First-principles data

formula, system, functional, remark, result
interstitial Ge in amorphous Si3N4, "charge state 0, averaged over the lowest-energy site in each cell", HSE06 on r2SCAN geometries, not checked against measurements; a learned potential made the glass; the guest binds to a flaw of the glass in some cells, solution energy (against a free Ge atom) -1.75 eV
diamond (C), "Na_C defect, q = +1, 2 unpaired spins, without phonon-carrier scattering", HSE06 (partly with r2SCAN force constants) + T-matrix and Boltzmann transport, "the same calculation in r2SCAN missed its lab check on dopants that give free carriers; leaves out scattering by the defect's spin or reorientation; rough, as its spin state depends on the k-points", lattice thermal conductivity at 300 K (1e17 defects/cm³) 2590 W/(m K); lattice thermal conductivity at 300 K (1e18 defects/cm³) 2420 W/(m K); lattice thermal conductivity at 300 K (1e19 defects/cm³) 1690 W/(m K); lattice thermal conductivity at 300 K (1e20 defects/cm³) 619 W/(m K)